Simulation summary

| Crystal | System | Method | Remark | Vertical displacement from the sheet midplane, upward positive [Å] |
|---|---|---|---|---|
| one Sr atom on a free-standing trigonal-prismatic (1H) NbS2 monolayer missing one S atom from its upper face | adsorbed from below | rev-vdW-DF2 | the same calculation in r2SCAN+rVV10 missed its lab check | -3.25 |